Computed values

We ran r2SCAN+U on monoclinic CuHg2TeO6 in C2/m and found that its principal component of the electric field gradient at the copper site is -13.9 ×10²¹ V/m², its η of the EFG at Cu is 0.01, its modulus of the copper nuclear quadrupole coupling e²Qq/h is 74.1 MHz, its highest Cu NQR frequency is 37.0 MHz, its principal component of the electric field gradient at the tellurium site is -9.53 ×10²¹ V/m² and its η of the EFG at Te is 0.13.
When Cr2GeN in Cmcm is calculated with DFT (r2SCAN), the principal component of the electric field gradient at the chromium site is 1.12 ×10²¹ V/m², the η of the EFG at Cr is 0.09, the modulus of the chromium nuclear quadrupole coupling e²Qq/h is 4.05 MHz, the highest Cr NQR frequency is 2.03 MHz, the principal component of the electric field gradient at the germanium site is -15.8 ×10²¹ V/m² and the η of the EFG at Ge is 0.23.
We ran r2SCAN+rVV10 on Co(BC4N4)2·2H2O in C2 and found that its principal component of the electric field gradient at the cobalt site is -13.1 ×10²¹ V/m², its η of the EFG at Co is 0.27, its modulus of the cobalt nuclear quadrupole coupling e²Qq/h is 133 MHz and its highest Co NQR frequency is 28.2 MHz.
We ran DFT (r2SCAN) on tetragonal Sr2RuCuN in P4/mmm and found that its principal component of the electric field gradient at the strontium site is -10.5 ×10²¹ V/m², its η of the EFG at Sr is 0.39, its modulus of the strontium nuclear quadrupole coupling e²Qq/h is 77.6 MHz, its highest Sr NQR frequency is 12.8 MHz, its principal component of the electric field gradient at the ruthenium site is -22.0 ×10²¹ V/m² and its η of the EFG at Ru is 0.00.
We ran DFT (r2SCAN) on tetragonal InGaSn in I4mm and found that its principal component of the electric field gradient at the indium site is -0.62 ×10²¹ V/m², its η of the EFG at In is 0.00, its modulus of the indium nuclear quadrupole coupling e²Qq/h is 11.5 MHz, its highest In NQR frequency is 1.92 MHz, its principal component of the electric field gradient at the gallium site is -1.97 ×10²¹ V/m² and its η of the EFG at Ga is 0.00.
We ran r2SCAN+rVV10 on monoclinic C11H15N5O3S in P2_1 and found that its principal component of the electric field gradient at the sulfur site is -21.2 ×10²¹ V/m², its η of the EFG at S is 0.88, its modulus of the sulfur nuclear quadrupole coupling e²Qq/h is 35.6 MHz and its highest S NQR frequency is 19.9 MHz.
When hexagonal Ti3CoAl3Si2 in P-62m is calculated with DFT (r2SCAN), the principal component of the electric field gradient at the titanium site is 1.18 ×10²¹ V/m², the η of the EFG at Ti is 0.75, the modulus of the titanium nuclear quadrupole coupling e²Qq/h is 7.06 MHz, the highest Ti NQR frequency is 1.42 MHz, the principal component of the electric field gradient at the cobalt site is -1.29 ×10²¹ V/m² and the η of the EFG at Co is 0.00.
When Na2NpGeO6 in P42/m is calculated with r2SCAN+U, the principal component of the electric field gradient at the germanium site is 3.65 ×10²¹ V/m², the η of the EFG at Ge is 0.00, the modulus of the germanium nuclear quadrupole coupling e²Qq/h is 17.3 MHz and the highest Ge NQR frequency is 2.88 MHz.
We ran r2SCAN+rVV10 on trigonal Rb2Y2Te3Se in P3m1 and found that its principal component of the electric field gradient at the selenium site is -2.57 ×10²¹ V/m² and its η of the EFG at Se is 0.00.
We ran DFT (r2SCAN) on tetragonal CsK2IrO4 in I4/mmm and found that its principal component of the electric field gradient at the cesium site is 13.7 ×10²¹ V/m², its η of the EFG at Cs is 0.00, its modulus of the cesium nuclear quadrupole coupling e²Qq/h is 1.13 MHz, its highest Cs NQR frequency is 0.243 MHz, its principal component of the electric field gradient at the potassium site is 0.74 ×10²¹ V/m² and its η of the EFG at K is 0.00.
We ran r2SCAN+rVV10 on orthorhombic Ba5SiBi2 in Pnma and found that its principal component of the electric field gradient at the silicon site is 1.80 ×10²¹ V/m², its η of the EFG at Si is 0.63, its principal component of the electric field gradient at the bismuth site is 10.4 ×10²¹ V/m², its η of the EFG at Bi is 0.86, its modulus of the bismuth nuclear quadrupole coupling e²Qq/h is 106 MHz and its highest Bi NQR frequency is 16.6 MHz.
We ran r2SCAN+rVV10 on triclinic C13H9NO4 in P-1 and found that its principal component of the electric field gradient at the nitrogen site is 1.92 ×10²¹ V/m², its η of the EFG at N is 0.26, its modulus of the nitrogen nuclear quadrupole coupling e²Qq/h is 0.947 MHz and its highest N NQR frequency is 0.771 MHz.
When hexagonal Zr6CoIn2 in P-62m is calculated with DFT (r2SCAN), the principal component of the electric field gradient at the cobalt site is 8.77 ×10²¹ V/m², the η of the EFG at Co is 0.00, the modulus of the cobalt nuclear quadrupole coupling e²Qq/h is 89.0 MHz, the highest Co NQR frequency is 19.1 MHz, the principal component of the electric field gradient at the indium site is 15.7 ×10²¹ V/m² and the η of the EFG at In is 0.00.
When tetragonal MgRu2Sn in P4/mmm is calculated with DFT (r2SCAN), the principal component of the electric field gradient at the magnesium site is -0.47 ×10²¹ V/m², the η of the EFG at Mg is 0.00, the modulus of the magnesium nuclear quadrupole coupling e²Qq/h is 2.24 MHz, the highest Mg NQR frequency is 0.673 MHz, the principal component of the electric field gradient at the ruthenium site is -1.07 ×10²¹ V/m² and the η of the EFG at Ru is 0.36.
We ran r2SCAN+rVV10 on rhombohedral CuTe3 in R-3m and found that its principal component of the electric field gradient at the copper site is 0.27 ×10²¹ V/m², its η of the EFG at Cu is 0.00, its modulus of the copper nuclear quadrupole coupling e²Qq/h is 1.45 MHz and its highest Cu NQR frequency is 0.723 MHz.
When rhombohedral YUC2 in R-3m is calculated with DFT (r2SCAN), the principal component of the electric field gradient at the yttrium site is -4.44 ×10²¹ V/m², the η of the EFG at Y is 0.01, the principal component of the electric field gradient at the carbon site is 0.57 ×10²¹ V/m² and the η of the EFG at C is 0.03.
We ran r2SCAN+rVV10 on trigonal Ba3MnU2S9 in P-3m1 and found that its principal component of the electric field gradient at the manganese site is 0.116 ×10²¹ V/m², its η of the EFG at Mn is 0.00, its modulus of the manganese nuclear quadrupole coupling e²Qq/h is 0.927 MHz and its highest Mn NQR frequency is 0.278 MHz.
When HfGeMoO6 in P42nm is calculated with r2SCAN+U, the principal component of the electric field gradient at the hafnium site is 16.0 ×10²¹ V/m², the η of the EFG at Hf is 0.10, the modulus of the hafnium nuclear quadrupole coupling e²Qq/h is 1307 MHz, the highest Hf NQR frequency is 280 MHz, the principal component of the electric field gradient at the germanium site is 1.75 ×10²¹ V/m² and the η of the EFG at Ge is 0.17.
When Ba6Sn2Ge in P-62m is calculated with DFT (r2SCAN), the principal component of the electric field gradient at the tin site is 5.01 ×10²¹ V/m², the η of the EFG at Sn is 0.00, the principal component of the electric field gradient at the germanium site is -6.61 ×10²¹ V/m², the η of the EFG at Ge is 0.00, the modulus of the germanium nuclear quadrupole coupling e²Qq/h is 31.3 MHz and the highest Ge NQR frequency is 5.22 MHz.
We ran r2SCAN+U on tetragonal Ba2CuPuO6 in I4/m and found that its principal component of the electric field gradient at the barium site is -1.82 ×10²¹ V/m², its η of the EFG at Ba is 0.27, its modulus of the barium nuclear quadrupole coupling e²Qq/h is 10.4 MHz, its highest Ba NQR frequency is 5.25 MHz, its principal component of the electric field gradient at the copper site is -13.0 ×10²¹ V/m² and its η of the EFG at Cu is 0.02.
We ran DFT (r2SCAN) on tetragonal SrTi2As2O in P4/mmm and found that its principal component of the electric field gradient at the strontium site is 0.53 ×10²¹ V/m², its η of the EFG at Sr is 0.04, its modulus of the strontium nuclear quadrupole coupling e²Qq/h is 3.93 MHz, its highest Sr NQR frequency is 0.655 MHz, its principal component of the electric field gradient at the titanium site is 7.48 ×10²¹ V/m² and its η of the EFG at Ti is 0.07.
We ran DFT (r2SCAN) on orthorhombic LaYCu4 in Immm and found that its principal component of the electric field gradient at the copper site is 6.27 ×10²¹ V/m², its η of the EFG at Cu is 0.06, its modulus of the copper nuclear quadrupole coupling e²Qq/h is 33.4 MHz and its highest Cu NQR frequency is 16.7 MHz.
When monoclinic Cs3Sb2 in C2/c is calculated with r2SCAN+rVV10, the principal component of the electric field gradient at the antimony site is 26.1 ×10²¹ V/m², the η of the EFG at Sb is 0.87, the modulus of the antimony nuclear quadrupole coupling e²Qq/h is 343 MHz and the highest Sb NQR frequency is 92.5 MHz.
When CaLa2MgO in P4/mmm is calculated with r2SCAN+rVV10, the principal component of the electric field gradient at the calcium site is -2.31 ×10²¹ V/m², the η of the EFG at Ca is 0.00, the modulus of the calcium nuclear quadrupole coupling e²Qq/h is 2.28 MHz, the highest Ca NQR frequency is 0.488 MHz, the principal component of the electric field gradient at the lanthanum site is -11.0 ×10²¹ V/m² and the η of the EFG at La is 0.41.
We ran r2SCAN+rVV10 on monoclinic BaAg2SiTe2Se2 in C2 and found that its principal component of the electric field gradient at the silicon site is 0.87 ×10²¹ V/m², its η of the EFG at Si is 0.20, its principal component of the electric field gradient at the tellurium site is 38.5 ×10²¹ V/m², its η of the EFG at Te is 0.75, its principal component of the electric field gradient at the selenium site is 23.9 ×10²¹ V/m² and its η of the EFG at Se is 0.75.
When KPbF3 in P213 is calculated with DFT (r2SCAN), the principal component of the electric field gradient at the potassium site is -0.129 ×10²¹ V/m², the η of the EFG at K is 0.00, the modulus of the potassium nuclear quadrupole coupling e²Qq/h is 0.189 MHz, the highest K NQR frequency is 0.094 MHz, the principal component of the electric field gradient at the lead site is -13.6 ×10²¹ V/m² and the η of the EFG at Pb is 0.00.
We ran DFT (r2SCAN) on Cu2AgZn2Al2 in C2/m and found that its principal component of the electric field gradient at the zinc site is 1.12 ×10²¹ V/m², its η of the EFG at Zn is 0.43, its modulus of the zinc nuclear quadrupole coupling e²Qq/h is 3.32 MHz, its highest Zn NQR frequency is 0.961 MHz, its principal component of the electric field gradient at the aluminum site is 0.26 ×10²¹ V/m² and its η of the EFG at Al is 0.05.
When Ag2GeO2F2 in C2/m is calculated with DFT (r2SCAN), the principal component of the electric field gradient at the silver site is -5.30 ×10²¹ V/m², the η of the EFG at Ag is 0.75, the principal component of the electric field gradient at the germanium site is 9.29 ×10²¹ V/m², the η of the EFG at Ge is 0.40, the modulus of the germanium nuclear quadrupole coupling e²Qq/h is 44.0 MHz and the highest Ge NQR frequency is 7.24 MHz.
We ran r2SCAN+rVV10 on monoclinic C7H13CoN6 in P2_1/m and found that its principal component of the electric field gradient at the cobalt site is 1.20 ×10²¹ V/m², its η of the EFG at Co is 0.66, its modulus of the cobalt nuclear quadrupole coupling e²Qq/h is 12.2 MHz and its highest Co NQR frequency is 2.50 MHz.
We ran DFT (r2SCAN) on rhombohedral Cs2CrTe3O12 in R-3m and found that its principal component of the electric field gradient at the cesium site is 0.94 ×10²¹ V/m², its η of the EFG at Cs is 0.05, its modulus of the cesium nuclear quadrupole coupling e²Qq/h is 0.078 MHz, its highest Cs NQR frequency is 0.017 MHz, its principal component of the electric field gradient at the chromium site is -7.27 ×10²¹ V/m² and its η of the EFG at Cr is 0.65.
When monoclinic Cs8In2O7 in P2_1/c is calculated with r2SCAN+rVV10, the principal component of the electric field gradient at the indium site is 9.01 ×10²¹ V/m², the η of the EFG at In is 0.35, the modulus of the indium nuclear quadrupole coupling e²Qq/h is 168 MHz and the highest In NQR frequency is 27.8 MHz.
We ran DFT (r2SCAN) on monoclinic Sr3ZnGa3 in C2/m and found that its principal component of the electric field gradient at the zinc site is 4.81 ×10²¹ V/m², its η of the EFG at Zn is 0.08, its modulus of the zinc nuclear quadrupole coupling e²Qq/h is 14.2 MHz and its highest Zn NQR frequency is 4.25 MHz.